Simulation summary

compound; symmetry; system; theory; result
MnCuCo4Sn2; P4/mmm, no. 123; +1.5% (001) biaxial strain, out-of-plane dimension fixed; PBEsol; "density of states within about 0.4 eV of the Fermi energy 0.985 states/eV per atom; spin polarisation in the vicinity of the Fermi level -22.28 %; largest atomic spin magnetic moment 3.118 Bohr magnetons; E_strained − E_unstrained 5.814 meV/atom; avg. in-plane stress (+ = tension) 4.725 GPa"
MgAgZn2Se4; P1, no. 1; -; rVV10; density of states within about 0.4 eV of the Fermi energy 0.424 states/eV per atom
CsUAgSe3; Cmcm, no. 63; -; AM05; "density of states within about 0.4 eV of the Fermi energy 1.092 states/eV per atom; spin polarisation in the vicinity of the Fermi level 99.32 %; largest atomic spin magnetic moment 2.076 Bohr magnetons"
Cd6SnS3Se4; Cm, no. 8; -2% (001) biaxial strain; BLYP; density of states within about 0.4 eV of the Fermi energy 0.073 states/eV per atom
BeTl2GeTe4; I-42m, no. 121; ordering with I-42m symmetry, 33% of pairs unlike; vdW-DF2; density of states within about 0.4 eV of the Fermi energy 0.323 states/eV per atom
Sr4Pd8Bi3Sb; Fmm2, no. 42; -; PBEsol; density of states within about 0.4 eV of the Fermi energy 0.478 states/eV per atom
ordered Zr0.5Ti0.5Ir2Cu; P4/mmm, no. 123; 2 GPa; PBEsol; density of states within about 0.4 eV of the Fermi energy 0.707 states/eV per atom
InB5AsSb5; P3m1, no. 156; -; PBEsol; density of states within about 0.4 eV of the Fermi energy 0.112 states/eV per atom